tetragonal SrCe2Se4 (I-42d, No. 122) was studied in r2SCAN (remark: the magnetic order is undecided), where its net magnetic moment equals 0.0 μB per atom. Cr4NbW2O14 (P42nm) was studied in r2SCAN+U, where its net magnetic moment equals 0.0 μB per atom. Within r2SCAN, AlSi6 (Cmmm) is found to have a net magnetic moment of 0.0 μB per atom. Within r2SCAN, hexagonal YNiAs (P6_3/mmc, No. 194) is found to have a net magnetic moment of 0.0 μB per atom.